DFT results

At the PBEsol level, wurtzite ZnO with Be on 8.33% of the cation sites ((0001) film at +3% biaxial strain, one quasi-random Zn44Be4O48 cell, single domain) (remark: not checked against measurements) shows an elastic constant C11 of 197 GPa, an elastic constant C12 of 104 GPa, an elastic constant C13 of 99 GPa, an elastic constant C33 of 172 GPa and an elastic constant C44 of 45 GPa.
According to HSE06, HfO$_2$:(Ba,Nb) in the polar Pca2₁ phase, on 6.25% and 12.5% of cation sites respectively (stress-free, one quasi-random Hf26Nb4Ba2O64 cell, single domain, axis 1 the long one and 3 along the polarization as counted from fluorite) (remark: not checked against measurements) has an elastic constant C11 of 240 GPa, an elastic constant C22 of 339 GPa, an elastic constant C33 of 319 GPa, an elastic constant C23 of 98 GPa, an elastic constant C13 of 51 GPa and an elastic constant C12 of 84 GPa.
At the r2SCAN+rVV10 level, polar orthorhombic (Pca21) HfO2 with Sr on 3.12% of the cation sites and W on 3.12% of the cation sites (stress-free, one quasi-random Hf30SrWO64 cell, single domain, axis 1 the long one and 3 along the polarization as counted from fluorite) (remark: not checked against measurements) shows an elastic constant C11 of 366 GPa, an elastic constant C22 of 398 GPa, an elastic constant C33 of 382 GPa, an elastic constant C23 of 130 GPa, an elastic constant C13 of 107 GPa and an elastic constant C12 of 143 GPa.
According to r2SCAN+rVV10, polar Pca2₁ Hf$_{0.75}$Zr$_{0.25}$O$_2$ containing Ba on 6.25% of cation sites together with compensating O-site vacancies on 3.12% of O sites (stress-free, one quasi-random Hf23Zr7Ba2O62 cell, single domain, axis 1 the long one and 3 along the polarization as counted from fluorite) (remark: not checked against measurements) has an elastic constant C11 of 359 GPa, an elastic constant C22 of 333 GPa, an elastic constant C33 of 342 GPa, an elastic constant C23 of 109 GPa, an elastic constant C13 of 105 GPa and an elastic constant C12 of 131 GPa.